According to r²SCAN on r²SCAN+rVV10 geometries, a W atom (in Cl5W; bonded to 5 Cl, and to O of the surface) of reacted WCl6 (split into Cl5W (on O and Zr) and Cl (on Zr)) on bare monoclinic ZrO2(-111) (coverage 0.75 per nm²) (remark: other products may be lower; less sure, as electrons probably drifted into a level that the hole pulls down) has a net Bader charge of the core-ionized tungsten atom, core-hole charge included of 2.23 e and a core-hole-induced increase in the adsorbate's Bader electron count (overestimates CT) of 0.57.